DFT results

* CClLa$_{2}$N$_{3}$ (Cmmm), neutral lanthanum vacancy (6-fold site), 28-atom simulation cell, with respect to the elemental phases: PET-OMat-S (machine-learned potential) defect formation energy 6.31 eV
* S$_{2}$Se$_{2}$SnTa (P$\bar{3}$m1), neutral tin-on-tantalum antisite, 24-atom simulation cell, with respect to the elemental phases: rev-vdW-DF2 defect formation energy 1.99 eV
* Hf$_{4}$PtSe$_{6}$Te$_{4}$ (P3m1), neutral selenium vacancy (site 2 of 6), 45-atom simulation cell, with respect to the elemental phases: rVV10 defect formation energy 3.46 eV
* CuF$_{3}$Tl (I4/mcm), neutral copper vacancy, 30-atom simulation cell, with respect to the elemental phases: optB88-vdW (remark: doubtful: it includes the strain energy of another functional's geometry) defect formation energy 2.85 eV
* Pb2SnSeTe2 (P1), neutral Te vacancy (site 2 of 4), 24-atom cell, from the pure elements: DFT (PBEsol) defect formation energy 1.91 eV
* GaIr$_{4}$Mn$_{3}$ (Pmmm), neutral helium interstitial, 32-atom simulation cell, with respect to the elemental phases: r2SCAN meta-GGA (remark: doubtful: it includes the strain energy of another functional's geometry) defect formation energy 5.47 eV
* TaTe3 (P21/m), neutral Ta interstitial, 32-atom cell, Ta-rich: r2SCAN+D3(BJ) (remark: doubtful) defect formation energy 1.12 eV
* Ge$_{2}$LaO$_{7}$Sc (C2), neutral oxygen vacancy (site 2 of 4), 33-atom simulation cell, with respect to the elemental phases: MS0 (remark: doubtful: it includes the strain energy of another functional's geometry) defect formation energy 4.01 eV